Computed values

- charge-compensated Sc-doped tetragonal Hf0.5Zr0.5O2 (P42/nmc) with Sc on 6.25% of cation sites and vacancies on 1.56% of O sites, on a (001) polar-phase template at -2% epitaxial strain, in its own energetically favored orientation, one Hf15Zr15Sc2O63 quasirandom configuration: r2SCAN+rVV10 (remark: this method missed its lab check) total energy difference with respect to the Pca2_1 ferroelectric film 24.5 meV per formula unit
- antipolar orthorhombic (Pbca) Hf0.5Zr0.5O2 with Al on 6.25% of the cation sites and compensating vacancies on 1.56% of the O sites, clamped to the polar phase's (001) plane at -1% biaxial strain, in its own lowest orientation, one quasi-random Hf15Zr15Al2O63 cell: DFT-r2SCAN (remark: not checked against measurements) total energy difference with respect to the Pca2_1 ferroelectric film -3.1 meV per formula unit
- polar o-Hf0.5Zr0.5O2 with 6.25% of the cations replaced by Ge, on a (111) polar-phase template at -1% epitaxial strain, in its own energetically favored orientation, one Hf15Zr15Ge2O64 quasirandom configuration: DFT-PBEsol (remark: not checked against measurements) total energy difference with respect to the Pca2_1 ferroelectric film 0.0 meV per formula unit
- monoclinic (P21/c) HfO2 with Ca on 3.12% of the cation sites and compensating vacancies on 1.56% of the O sites, clamped to the polar phase's (111) plane at -1% biaxial strain, in its own lowest orientation, one quasi-random Hf31CaO63 cell: r2SCAN+rVV10 (remark: not checked against measurements; the monoclinic phase is strongly distorted) total energy difference with respect to the Pca2_1 ferroelectric film 35.7 meV per formula unit
- t-phase ZrO2 (space group P42/nmc) with 6.25 cation% Ge, on a (111) polar-phase template at -1% epitaxial strain, in its own energetically favored orientation, one Zr30Ge2O64 quasirandom configuration: HSE06 on r2SCAN+rVV10 geometries (remark: the same calculation in r2SCAN+rVV10 missed its lab check) total energy difference with respect to the Pca2_1 ferroelectric film -20.5 meV per formula unit
- monoclinic P21/c Hf0.5Zr0.5O2, on a (111) polar-phase template at +3% epitaxial strain, in its own energetically favored orientation, one Hf16Zr16O64 quasirandom configuration: DFT (LDA) (remark: not checked against measurements) total energy difference with respect to the Pca2_1 ferroelectric film -54.3 meV per formula unit
- vacancy-compensated Sr-doped Pca2₁ ZrO2, Sr on 3.12% of cation sites and vacancies on 1.56% of O sites, on a (111) polar-phase template at +2% epitaxial strain, in its own energetically favored orientation, one Zr31SrO63 quasirandom configuration: HSE06 on r2SCAN+rVV10 geometries (remark: not checked against measurements) total energy difference with respect to the Pca2_1 ferroelectric film 0.0 meV per formula unit
- charge-compensated Ga-doped tetragonal Hf0.5Zr0.5O2 (P42/nmc) with Ga on 6.25% of cation sites and vacancies on 1.56% of O sites, on a (001) polar-phase template at -1% epitaxial strain, in its own energetically favored orientation, one Hf15Zr15Ga2O63 quasirandom configuration: r2SCAN+rVV10 (remark: this method missed its lab check) total energy difference with respect to the Pca2_1 ferroelectric film 13.2 meV per formula unit
- vacancy-compensated Y-doped Pca2₁ Hf0.5Zr0.5O2, Y on 6.25% of cation sites and vacancies on 1.56% of O sites, on a (111) polar-phase template at -2% epitaxial strain, in its own energetically favored orientation, one Hf15Zr15Y2O63 quasirandom configuration: r2SCAN+rVV10 (remark: not checked against measurements) total energy difference with respect to the Pca2_1 ferroelectric film -0.6 meV per formula unit
- polar orthorhombic (Pca21) ZrO2 with Si on 6.25% of the cation sites, clamped to the polar phase's (111) plane at -2% biaxial strain, in its own lowest orientation, one quasi-random Zr30Si2O64 cell: HSE06 on r2SCAN+rVV10 geometries (remark: not checked against measurements; the polar phase is strongly distorted; the best-oriented polar phase is strongly distorted) total energy difference with respect to the Pca2_1 ferroelectric film 0.0 meV per formula unit
- tetragonal (P42/nmc) HfO2 with Si on 6.25% of the cation sites, clamped to the polar phase's (001) plane at 0% biaxial strain, in its own lowest orientation, one quasi-random Hf30Si2O64 cell: DFT-PBEsol (remark: the same calculation in r2SCAN+rVV10 missed its lab check; the tetragonal cell is distorted, and is tetragonal only on average) total energy difference with respect to the Pca2_1 ferroelectric film -7.9 meV per formula unit
- polar o-Hf0.5Zr0.5O2 with 6.25% of the cations replaced by Ce, on a (001) polar-phase template at 0% epitaxial strain, in its own energetically favored orientation, one Hf15Zr15Ce2O64 quasirandom configuration: DFT (LDA) (remark: not checked against measurements) total energy difference with respect to the Pca2_1 ferroelectric film 0.0 meV per formula unit
- t-phase ZrO2 (space group P42/nmc) with 6.25 cation% Ti, on a (001) polar-phase template at 0% epitaxial strain, in its own energetically favored orientation, one Zr30Ti2O64 quasirandom configuration: DFT-PBEsol (remark: the same calculation in r2SCAN+rVV10 missed its lab check) total energy difference with respect to the Pca2_1 ferroelectric film 21.8 meV per formula unit
- vacancy-compensated Gd-doped Pca2₁ Hf0.5Zr0.5O2, Gd on 6.25% of cation sites and vacancies on 1.56% of O sites, on a (111) polar-phase template at +1% epitaxial strain, in its own energetically favored orientation, one Hf15Zr15Gd2O63 quasirandom configuration: HSE06 on r2SCAN+rVV10 geometries (remark: not checked against measurements) total energy difference with respect to the Pca2_1 ferroelectric film 0.0 meV per formula unit
- P42/nmc tetragonal modification of HfO2, lattice-matched to the polar phase's (101) plane under -1% biaxial strain, in its own preferred orientation by energy: DFT-PBEsol (remark: the same calculation in r2SCAN+rVV10 missed its lab check) total energy difference with respect to the Pca2_1 ferroelectric film 78.7 meV per formula unit
- monoclinic P21/c ZrO2, lattice-matched to the polar phase's (111) plane under -3% biaxial strain, in its own preferred orientation by energy: DFT (LDA) (remark: not checked against measurements) total energy difference with respect to the Pca2_1 ferroelectric film 13.6 meV per formula unit